Calculated properties

According to r2SCAN, Ba2AgRuO5 in P4/mmm has a calculated density of 6.81 g/cm³, an energy relative to competing phases of 38 meV/atom and an energy of cohesion of 4.94 eV/atom. According to r2SCAN, rubidium sodium tungsten oxide (Rb₃NaW₂O₈) in P-3m1 has a calculated density of 4.98 g/cm³, an energy relative to competing phases of 2 meV/atom and an energy of cohesion of 5.34 eV/atom. At the r2SCAN level, rhodium zinc silicide (RhZnSi) in Pnma (NSP calculation) shows a calculated density of 7.58 g/cm³, an energy of cohesion of 4.36 eV/atom and a N(E_F) of 0.25 per eV per atom. According to PBE, intermetallic Zr₅Sn₃ in P6₃/mcm has a calculated density of 7.36 g/cm³, an energy relative to competing phases of -24 meV/atom, an energy of cohesion of 5.63 eV/atom and a N(E_F) of 0.55 per eV per atom. At the r2SCAN level, Au₂Cl₃I in P3₁12 shows a calculated density of 5.08 g/cm³, an energy relative to competing phases of 29 meV/atom and an energy of cohesion of 2.30 eV/atom. At the r2SCAN level, MgO₄SiV in Imma shows a calculated density of 4.11 g/cm³, an energy relative to competing phases of 30 meV/atom and an energy of cohesion of 6.02 eV/atom. At the r2SCAN+U+rVV10 level, manganese technetium bromide (MnTcBr₆) in R-3 shows a calculated density of 5.00 g/cm³ and an energy relative to competing phases of 48 meV/atom. At the r2SCAN+D4 level, SbBrF2 in C2 shows a calculated density of 4.50 g/cm³ and an energy relative to competing phases of 15 meV/atom. According to r2SCAN, Cu3MgCo4O12 in Im-3 has a calculated density of 6.17 g/cm³, an energy relative to competing phases of 59 meV/atom, an energy of cohesion of 4.48 eV/atom and a N(E_F) of 0.43 per eV per atom. According to r2SCAN, CKO in I4/mmm has a calculated density of 2.30 g/cm³, an energy relative to competing phases of 357 meV/atom and an energy of cohesion of 4.70 eV/atom. In experiments on SrPdF4 (I4/mcm), the density is 4.97 g/cm³ (KBrF4 type, pycnometry). At the r2SCAN+rVV10 level, strontium palladium fluoride (SrPdF₄) in I4/mcm shows a calculated density of 5.03 g/cm³, an energy relative to competing phases of -3 meV/atom and an energy of cohesion of 4.51 eV/atom. At the r2SCAN level, CaF₆Ge in R-3 shows a calculated density of 3.29 g/cm³, an energy relative to competing phases of -38 meV/atom and an energy of cohesion of 4.71 eV/atom. At the r2SCAN level, rubidium osmium oxide (Rb₂OsO₄) in P-62m shows a calculated density of 5.70 g/cm³, an energy relative to competing phases of -39 meV/atom and an energy of cohesion of 4.54 eV/atom. According to r2SCAN+rVV10, lithium nickel scandium sulfide (LiNiScS₃) in P6₃22 has a calculated density of 3.48 g/cm³, an energy relative to competing phases of 84 meV/atom and an energy of cohesion of 4.77 eV/atom. According to r2SCAN, intermetallic Li₂Mg₂Hf₄Os₃ in I4/mmm (NSP calculation) has a calculated density of 10.62 g/cm³, an energy of cohesion of 5.49 eV/atom and a N(E_F) of 0.46 per eV per atom. At the r2SCAN+rVV10 level, cadmium indium aluminum selenide (CdInAlSe₄) in I-4 shows a calculated density of 4.95 g/cm³, an energy relative to competing phases of 0 meV/atom and an energy of cohesion of 3.48 eV/atom. According to r2SCAN, sodium silver iodide (NaAgI₂) in Cmmm has a calculated density of 5.09 g/cm³, an energy relative to competing phases of 34 meV/atom and an energy of cohesion of 2.48 eV/atom. At the PBE level, intermetallic MoBe₃ in R-3m shows a calculated density of 5.18 g/cm³, an energy relative to competing phases of 232 meV/atom, an energy of cohesion of 4.39 eV/atom and a N(E_F) of 0.37 per eV per atom. According to r2SCAN, silver strontium copper oxide (AgSr₂CuO₄) in P4/mmm has a calculated density of 6.10 g/cm³, an energy of cohesion of 4.53 eV/atom and a N(E_F) of 0.15 per eV per atom. According to PBE, Na₄O₅Te in C2/c has a calculated density of 3.68 g/cm³, an energy relative to competing phases of 29 meV/atom and an energy of cohesion of 3.72 eV/atom. At the r2SCAN+U level, LiCr2F6 in C2/c shows a calculated density of 3.75 g/cm³ and an energy relative to competing phases of -1 meV/atom. At the r2SCAN level, V2FeSi in Ama2 shows a calculated density of 6.40 g/cm³ and a N(E_F) of 0.72 per eV per atom. At the r2SCAN level, Cs₂HNiO₅P in P2₁/m shows a calculated density of 3.74 g/cm³ and an energy of cohesion of 4.51 eV/atom. According to r2SCAN+U+rVV10, NiVO(OH)₄·H₂O in P1 has a calculated density of 3.47 g/cm³. At the PBE level, tantalum osmium iridium germanide (Ta₂OsIrGe₂) in P-4m2 shows a calculated density of 13.45 g/cm³, an energy relative to competing phases of 60 meV/atom, an energy of cohesion of 6.92 eV/atom and a N(E_F) of 0.88 per eV per atom. Measurements on NaNbO3 (orthorhombic, Pbcm) find a density of 4.55 g/cm³. At the r2SCAN level, rhombohedral NaNbO₃ in R3c shows a calculated density of 4.55 g/cm³, an energy relative to competing phases of -51 meV/atom and an energy of cohesion of 5.95 eV/atom. In experiments on BaPo (Fm-3m), the density is 6.3 g/cm³ (halite type). At the r2SCAN+rVV10 level, BaPo in Fm-3m shows a calculated density of 6.30 g/cm³, an energy relative to competing phases of -278 meV/atom and an energy of cohesion of 4.20 eV/atom. At the r2SCAN level, scheelite-type AsLaO₄ shows a calculated density of 5.77 g/cm³, an energy relative to competing phases of 8 meV/atom and an energy of cohesion of 5.63 eV/atom. When H2NiO2 (P-3m1) is measured, the density is 3.94 g/cm³ (X-ray). According to r2SCAN+U+rVV10, beta-H₂NiO₂ has a calculated density of 4.07 g/cm³ and an energy relative to competing phases of -15 meV/atom. At the r2SCAN level, intermetallic Sc₄In₃Pb in Im-3m shows a calculated density of 6.60 g/cm³, an energy of cohesion of 3.70 eV/atom and a N(E_F) of 0.69 per eV per atom. At the r2SCAN level, sodium copper telluride (NaCu₄Te₃) in R3m shows a calculated density of 6.21 g/cm³, an energy relative to competing phases of 47 meV/atom, an energy of cohesion of 3.17 eV/atom and a N(E_F) of 0.41 per eV per atom. At the r2SCAN+rVV10 level, Sr2FeO3Cl in P4/nmm shows a calculated density of 4.80 g/cm³, an energy relative to competing phases of -27 meV/atom and an energy of cohesion of 5.36 eV/atom.